Simulation summary

* Sr2SnO2S2 (010) surface (C2/m), film 5.7 angstroms in thickness: HSE surface energy 0.77 J/m2
* Zr-Co-Al compound Zr2Co2Al (P4/mbm), (100) surface, film 6.9 angstroms in thickness: GGA-PBEsol surface energy 2.25 J/m2
* LiC2HO2 (010) surface (P-1), film 14.1 angstroms in thickness: r²SCAN surface energy 0.33 J/m2
* Au2GeSb (11-20) surface (R-3m), film 4.0 angstroms in thickness: DFT-LDA (remark: doubtful: it includes the strain energy of another functional's geometry) surface energy 0.82 J/m2